Simulation summary

| Formula | Space group | Theory | Result |
|---|---|---|---|
| lanthanum scandate | P21/m | PBE | average nearest-neighbor distance at the 7-coordinate Sc site 2.382 Å |
| MnFe2CoNi8 | Pmmm | LDA | E_form -0.04 eV atom⁻¹ |